DFT results

intermediate of the gas-phase reaction MoO2Br2 + Si(OH)3(Si(OH)3) → MoO2(Si(OH)3)Br + SiBr(OH)3, singlet, whose only reacting bonds are the old Si-Si and the new Si-Br, off the path; second reactant: a molecular model of an oxygen vacancy, which is an Si-Si bond; surface modeled: silica by ωB97X-D3(BJ) => r_Mo–Br (bond cleaved in the reaction) 5.02 Å, bond order (Mayer) of the Mo–Br bond broken on going from reactants to products 0.00, Si···Si separation for the bond broken by the reaction 2.29 Å, MBO(Si–Si), bond broken by the reaction 0.88, r(Mo–Si) for the bond made in the reaction 3.61 Å, Mayer bond order for the molybdenum–silicon bond established in the course of the reaction 0.00